Computed values

compound; symmetry; theory; nearest neighbours (Fe–Fe) [Å]; nearest neighbours (Hf–Fe) [Å]; nearest neighbours (Hf–Sn) [Å]
Hf₃FeSn; P2₁/m; DFT (r2SCAN); 2.23; 2.51; 2.94